Computed values

At the DFT-HSE06 level, the (010) surface plane of monoclinic Zn<sub>4</sub>MgSe<sub>4</sub>Te (space group Cm, monoclinic) (6.1 Å slab) shows a surface energy of 0.38 J/m².
According to r²SCAN+SOC, the (110) surface plane of tetragonal Pt<sub>2</sub>ZrSr (space group P4/mmm, tetragonal) (4.8 Å slab) (remark: doubtful: it includes the strain energy of another functional's geometry) has a surface energy of 0.92 J/m².
According to PET-OMAD-S (machine-learned potential), the (100) surface of Sr2Pd2Ga (space group Fdd2) (5.1 Å film) has a surface energy of 0.84 J/m².
At the DFT-HSE06 level, the (100) surface of Ga6Sn (space group P4/nbm) (8.6 Å film) (remark: doubtful: it includes the strain energy of another functional's geometry) shows a surface energy of 0.58 J/m².
At the DFT-r2SCAN level, the (010) surface plane of orthorhombic Cu<sub>2</sub>GeS<sub>2</sub>Se (space group Imm2, orthorhombic) (16.8 Å slab) shows a surface energy of 0.41 J/m².
According to DFT-PBEsol, the (110) surface plane of tetragonal InFeHf<sub>2</sub> (space group P4/mmm, tetragonal) (8.6 Å slab) has a surface energy of 1.57 J/m².
According to MEAM (force field), the (110) surface plane of tetragonal Cu<sub>3</sub>Ni (space group P4/mmm, tetragonal) (3.5 Å slab) has a surface energy of 1.46 J/m².
At the PET-OMAD-S (machine-learned potential) level, the (100) surface plane of tetragonal AlIn<sub>2</sub>PAs<sub>2</sub> (space group I-4m2, tetragonal) (8.3 Å slab) shows a surface energy of 0.65 J/m².
According to MS1, the (001) surface plane of perovskite IrSrO<sub>3</sub> (11.0 Å slab) (remark: doubtful: it includes the strain energy of another functional's geometry) has a surface energy of 1.05 J/m².
At the DFT (LDA) level, the (100) surface plane of tetragonal Os<sub>2</sub>YSi<sub>2</sub> (space group I4/mmm, tetragonal) (4.1 Å slab) (remark: doubtful: it includes the strain energy of another functional's geometry) shows a surface energy of 2.60 J/m².
At the DFT-PBEsol level, the (11-20) surface of Hf2ZrC2N (space group P3m1) (8.1 Å film) shows a surface energy of 3.55 J/m².
According to DFT-HSE06, the (010) surface of Ga2Al3P3Sb2 (space group Imm2) (10.1 Å film) has a surface energy of 0.81 J/m².
According to r²SCAN+D3(BJ)-ATM+SOC, the (11-20) surface plane of hexagonal CuAuBa<sub>2</sub>As<sub>2</sub> (space group P-6m2, hexagonal) (4.4 Å slab) (remark: doubtful: it includes the strain energy of another functional's geometry) has a surface energy of 0.77 J/m².
According to DFT-HSE06, the (010) surface of MoPt2Ge3 (space group Pmc21) (9.3 Å film) (remark: doubtful: it includes the strain energy of another functional's geometry) has a surface energy of 2.29 J/m².
At the BEEF-vdW level, the (11-20) surface plane of trigonal PtSbSe (space group P3m1, trigonal) (7.8 Å slab) (remark: doubtful: it includes the strain energy of another functional's geometry) shows a surface energy of 0.70 J/m².
At the vdW-DF3-opt2 level, the (11-20) surface of LaYCu2O4 (space group P-3m1) (7.3 Å film) (remark: doubtful: it includes the strain energy of another functional's geometry) shows a surface energy of 0.91 J/m².
At the DFT-PBEsol level, the (010) surface plane of orthorhombic Zn<sub>5</sub>Pd<sub>6</sub>Mg (space group Cmmm, orthorhombic) (6.1 Å slab) shows a surface energy of 1.58 J/m².
According to r²SCAN+rVV10, the (10-10) surface plane of C14 Cr<sub>2</sub>Ti (space group P6<sub>3</sub>/mmc, hexagonal) (8.4 Å slab) has a surface energy of 3.32 J/m².
At the HSE12s level, the (100) surface plane of tetragonal KHI<sub>2</sub> (space group I4/mcm, tetragonal) (11.8 Å slab) (remark: doubtful: it includes the strain energy of another functional's geometry) shows a surface energy of 0.06 J/m².
According to GAM, the (110) surface plane of tetragonal HgGeSb<sub>2</sub> (space group I-42d, tetragonal) (11.2 Å slab) has a surface energy of 0.29 J/m².
According to DFT-HSE06, the (101) surface of RuNi2Ga3 (space group P4/mmm) (8.4 Å film) (remark: doubtful: it includes the strain energy of another functional's geometry) has a surface energy of 2.04 J/m².
According to DFT-r2SCAN, the (11-20) surface plane of rhombohedral GaIrSrBa (space group R3m, rhombohedral) (6.5 Å slab) has a surface energy of 0.65 J/m².
At the DFT-r2SCAN level, the (100) surface plane of tetragonal Ir<sub>2</sub>TiScLa (space group I-4m2, tetragonal) (6.4 Å slab) shows a surface energy of 1.51 J/m².
According to DFT-HSE06, the (101) surface plane of tetragonal Ag<sub>4</sub>PdCa<sub>5</sub> (space group P4/mmm, tetragonal) (10.6 Å slab) (remark: doubtful: it includes the strain energy of another functional's geometry) has a surface energy of 0.71 J/m².